Simulation summary

Q: What does rev-vdW-DF2//r2SCAN+rVV10 give for the reaction [C5H6O2]H* + Ti(NMe2)4 → [C5H6O2]Ti(NMe2)3* + HNMe2 (Ti(NMe2)4 = tetrakis(dimethylamido)titanium) at a full inhibitor layer of acetylacetone (enol) (bound by Hacac → C5H7O2* + ½ H2; 2.5 per nm²), less one molecule per cell, on bare Ru(0001) (1.57 nm² cell) (remark: not checked against measurements)?
A: The apparent barrier (transition state vs. separated reactants) is -0.80 eV, the energy of the adsorbed products relative to the separated reactants is -1.10 eV and the reaction energy to the fully separated products, referenced to the separated reactants is -1.01 eV.

Task: estimate the HSE06-D3(BJ)//r2SCAN+rVV10 result for the reaction [C6H4N3]* + Ru(EtCp)2 → EtCp* + [C6H4N3]Ru(EtCp) (Ru(EtCp)2 = bis(ethylcyclopentadienyl)ruthenium) at a full inhibitor layer of benzotriazole (bound by benzotriazole + NH2* → C6H4N3* + NH3; 3.4 per nm²), less one molecule per cell, on a-Si<sub>3</sub>N<sub>4</sub> with 4.3 NH<sub>2</sub>/nm² and 4.3 NH/nm² (1.16 nm² cell) (remark: not checked against measurements; from a constrained structure, not a true saddle; its edge-sharing tetrahedra may be unusually reactive; one patch of a glass that a learned potential made; the slab has a lower form).
Answer: apparent barrier (transition state vs. separated reactants) 4.55 eV and reaction barrier from the adsorbed state 5.67 eV

Task: estimate the rev-vdW-DF2//r2SCAN+rVV10 result for the reaction Ru(tmm)(CO)3 → Ru(tmm)(CO)2* + CO (Ru(tmm)(CO)3 = tricarbonyl(trimethylenemethane)ruthenium) at a full inhibitor layer of bis(dimethylamino)dimethylsilane (bound by SiMe2(NMe2)2 + H* → SiC4H12N* + C2H7N; 1.8 per nm²) on a-Al<sub>2</sub>O<sub>3</sub> (7.2 OH/nm²) (1.11 nm² cell) (remark: not checked against measurements; from a constrained structure, not a true saddle; one patch of a glass that a learned potential made; the slab has a lower form).
Answer: apparent barrier (transition state vs. separated reactants) 2.11 eV, reaction barrier from the adsorbed state 2.60 eV and shift of the transition-state energy by the inhibitor, inhibited less uninhibited surface, each at its best site 1.23 eV

Task: estimate the rev-vdW-DF2//r2SCAN+rVV10 result for the reaction [C7H17NO2Si]H* + MoCl5 → [C7H17NO2Si]MoCl4* + HCl at a full inhibitor layer of (3-aminopropyl)triethoxysilane (bound by APTES + H* → SiC7H18NO2* + C2H6O; 1.4 per nm²), less one molecule per cell, on a-SiO<sub>2</sub> (4.1 OH/nm²) (1.45 nm² cell) (remark: not checked against measurements; an unconfirmed saddle; one patch of a glass that a learned potential made; the slab has a lower form).
Answer: apparent barrier (transition state vs. separated reactants) 0.19 eV and reaction barrier from the adsorbed state 1.45 eV

Task: estimate the HSE06-D3(BJ)//r2SCAN+rVV10 result for the reaction O-[C3H9Si]* + HfCp(NMe2)3 → O-Hf(C5H5)(NMe2)2* + [C3H9Si]NMe2 (HfCp(NMe2)3 = (cyclopentadienyl)tris(dimethylamido)hafnium) at a full inhibitor layer of (dimethylamino)trimethylsilane (bound by SiMe3(NMe2) + H* → SiC3H9* + C2H7N; 2.5 per nm²) on a-HfO<sub>2</sub> (6.7 OH/nm²) (1.19 nm² cell) (remark: not checked against measurements; a higher saddle may lie on the way; from a constrained structure, not a true saddle; one patch of a glass that a learned potential made; the true top may be higher).
Answer: apparent barrier (transition state vs. separated reactants) 1.70 eV and reaction barrier from the adsorbed state 2.65 eV

Q: What does r2SCAN+rVV10 give for the reaction [C6H13S]* + HfCp(NMe2)3 → NMe2* + [C6H13S]Hf(C5H5)(NMe2)2 (HfCp(NMe2)3 = (cyclopentadienyl)tris(dimethylamido)hafnium) at a full inhibitor layer of hexanethiol (bound by HexSH → C6H13S* + ½ H2; 6.1 per nm²) on Cu(111) (clean surface) (1.48 nm² cell) (remark: not checked against measurements; a structure isn't fully relaxed; a surface atom is drawn up, over an unknown barrier; from a constrained structure, not a true saddle)?
A: The apparent barrier (transition state vs. separated reactants) is 3.47 eV and the reaction barrier from the adsorbed state is 3.97 eV.

Q: What does r2SCAN+rVV10 give for the reaction [C4H11O3P]* + Mo(CO)6 → [C4H11O3P]Mo(CO)5* + CO at a full inhibitor layer of butylphosphonic acid (bound by BuPO3H2 → PC4H10O3* + ½ H2; 5.4 per nm²) on W(110) (clean surface) (1.48 nm² cell) (remark: not checked against measurements; from a constrained structure, not a true saddle)?
A: The apparent barrier (transition state vs. separated reactants) is 4.93 eV and the reaction barrier from the adsorbed state is 5.48 eV.